DFT results

| formula | case | theory | smallest O–Ti–O bond angle [°] | largest O–Ti–O bond angle [°] |
|---|---|---|---|---|
| gaseous TiCp(OH)3 | name: (cyclopentadienyl)trihydroxotitanium | ωB97X-D3(BJ) | 102 | 105 |
| gaseous TiCp(OH)3⁻ | doublet, anion of: (cyclopentadienyl)trihydroxotitanium | ωB97X-D3(BJ) | 87 | 109 |
| gaseous TiCp(OMe)3⁻ | doublet, anion of: (cyclopentadienyl)trimethoxotitanium | ωB97X-D3(BJ) | 98 | 111 |